Computed values

OCH₃-terminated α-cristobalite SiO₂(101) at 4.9 OCH₃ nm⁻², etch step (*O)3Si(OCH3) + HF(g) + NH3(g) → (*O)3SiF + CH3OH(g) + NH3(g) (HF replacing OCH3, with NH3 as the proton's relay), 1.63 nm² supercell / r2SCAN+rVV10 / Si–F distance of the newly created bond at the product geometry: 1.58 Å